Simulation summary

Calculations on wurtzite GaAs with r2SCAN meta-GGA yield a bulk modulus K of 74 GPa. As measured, GaAs (F-43m) has a bulk modulus of 75.3 GPa (298 K, adiabatic). With r2SCAN meta-GGA, we obtain for PbNiLa3O8 (Cmcm) a magnetic moment per atom of 0.2 Bohr magnetons per atom. With DFT (PBE), we obtain for Sn2CoMnO6 (R3) (-2.4% (0001) biaxial strain) a magnetic moment per atom of 0.2 Bohr magnetons per atom. Calculations on YSc4In2N7 (R3m) (-1% biaxial strain in the (11-20) plane) with PET-OMAD-S (machine-learned potential) yield a ΔE vs. the undeformed cell of 3.088 meV/atom and an average in-plane stress (σxx + σyy)/2 (tensile > 0) of -4.150 GPa. Calculations on SnS2O6 (Pa-3) with DFT (PBE) yield a lattice constant a of 8.114 Å, a crystal density of 3.467 g/cm^3 and an average nearest-neighbour interatomic distance of 1.623 Å. With MACE-MPA-0+D3(BJ) (machine-learned potential), we obtain for ZrTi5N4O6 (Cm) (remark: without LO-TO splitting) a maximum zone-center phonon frequency (no LO-TO splitting) of 693 1/cm. With DFT (PBEsol), we obtain for ordered HgSe0.2Te0.8 (Imm2) a cell volume per atom of 33 Å^3/atom. With PET-OMAD-S+D3(BJ) (machine-learned potential), we obtain for cristobalite-type BAsO4 (+2% [110] uniaxial strain) (remark: without LO-TO splitting) a maximum zone-center phonon frequency (no LO-TO splitting) of 921 1/cm. With DFT (PBE), we obtain for GeSi3C3Sn (Pmm2) (-3% [100] uniaxial strain) a lattice constant a of 3.044 Å, a b lattice parameter of 7.417 Å, a c-axis length of 4.824 Å, a crystal density of 4.751 g/cm^3, an average nearest-neighbour interatomic distance of 2.017 Å and a shortest center-to-vertex distance in the Si coordination polyhedron of 1.874 Å. Calculations on SnCdCu2O4 (P-3m1) (+1.5% (0001) biaxial strain) with DFT (PBEsol) yield a magnetic moment per atom of 0.1 Bohr magnetons per atom. With rev-vdW-DF2, we obtain for NbN (Fm-3m) (at p = 5 GPa) (remark: doubtful) an electronic density of states near the Fermi level (within about 0.2 eV) of 0.448 states/eV per atom. Calculations on rhombohedral FeBiO3 (R3c) with DFT (PBE) yield a maximum site-projected spin moment of 3.701 Bohr magnetons. In experiments on it, the ordered moment is 3.7 μB (perovskite, for Fe, neutron diffraction). With DFT-LDA, we obtain for GaAgSeS (I212121) a cell volume per atom of 22 Å^3/atom. With EAM (force field), we obtain for Ni2Al2WTi (Imm2) a polycrystalline shear modulus in the Voigt-Reuss-Hill approximation of 46.11 GPa and an aggregate Young's modulus Y (VRH) of 124.2 GPa. With PBE+D3(BJ), we obtain for ordered MoSe0.75Te1.25 (Pm) (-2% (001) biaxial strain) a distance from Te to its farthest first-shell neighbor of 2.788 Å and an εzz (z normal to the (001) plane) of 2.587 %. With PET-MAD-S 1.6 (machine-learned potential), we obtain for CuPt-type In0.5Al0.5P (-1.2% (0001) biaxial strain) a cell volume per atom of 23 Å^3/atom. Calculations on Fe3CrO6 (R3) (-2% (0001) biaxial strain) with PET-OMat-S (machine-learned potential) yield a cell volume per atom of 10 Å^3/atom. With MACE-MPA-0 (machine-learned potential), we obtain for Ni4Co2FeMn (Pmm2) a polycrystalline shear modulus in the Voigt-Reuss-Hill approximation of 93.59 GPa and an aggregate Young's modulus Y (VRH) of 239.7 GPa. Calculations on MoNbSe2Te2 (P-6m2) (at p = 4.5 GPa) with r2SCAN meta-GGA (remark: doubtful: the average over energy may be far from the value at the Fermi level itself, and can even change the other way) yield an electronic density of states near the Fermi level (within about 0.2 eV) of 0.797 states/eV per atom. Calculations on Hf2PbSnO6 (Amm2) (+1% (010) biaxial strain) with r2SCAN meta-GGA yield a lattice constant a of 8.249 Å, a b lattice parameter of 5.787 Å, a c-axis length of 6.003 Å, a crystal density of 9.027 g/cm^3, an average nearest-neighbour interatomic distance of 2.076 Å and a shortest center-to-vertex distance in the Sn coordination polyhedron of 2.158 Å. Calculations on PbCdCs2F6 (Fm-3m) with DFT-LDA yield a cell volume per atom of 19 Å^3/atom. With r2SCAN meta-GGA, we obtain for AuRbTe2 (P63/mmc) (at the lattice parameters of RbYTe2) an electronic density of states near the Fermi level (within about 0.2 eV) of 1.213 states/eV per atom. With DFT (PBEsol), we obtain for PbBrI (P3m1) a theoretical band gap of 2.3 eV. With DFT (PBE), we obtain for Al2NiCo (P2/m) a cell volume per atom of 12 Å^3/atom. With PBE+D3(BJ), we obtain for Ti4S4SeTe3 (Pm) a theoretical band gap of 0.0 eV. Calculations on AlGaAsSb (P3m1) with PW91 yield a lowest zone-centre optic mode frequency (negative when imaginary) of 49.15 1/cm. With DFT (PBEsol), we obtain for Li3Fe3Se4 (Cm) a lattice constant a of 9.892 Å, a b lattice parameter of 9.421 Å, a c-axis length of 3.768 Å, a crystal density of 4.774 g/cm^3, an average nearest-neighbour interatomic distance of 2.412 Å and an interaxial angle β in the conventional cell of 92.58 deg. With DFT-LDA, we obtain for K4SbTaO6 (P3) (-3% [0001] uniaxial strain) a theoretical lowest direct bandgap of 3.085 eV. Calculations on AlGe2TaO6 (Fm-3m) (at p = 8 GPa) with PET-OMat-S (machine-learned potential) yield a cell volume per atom of 11 Å^3/atom. Calculations on Sc3YB2N6 (Cm) (-3% biaxial strain in the (100) plane, other dimensions held) with DFT (PBEsol) yield an average nearest-neighbour interatomic distance of 1.666 Å, a shortest center-to-vertex distance in the B coordination polyhedron of 1.320 Å and a distance from B to its farthest first-shell neighbor of 1.352 Å. With optB88-vdW, we obtain for ZnSiSe3 (Cm) (at p = 2 GPa) a theoretical lowest direct bandgap of 0.385 eV. With SevenNet-0 (machine-learned potential), we obtain for SbGaN2 (P3m1) (remark: without LO-TO splitting) a maximum zone-center phonon frequency (no LO-TO splitting) of 590 1/cm.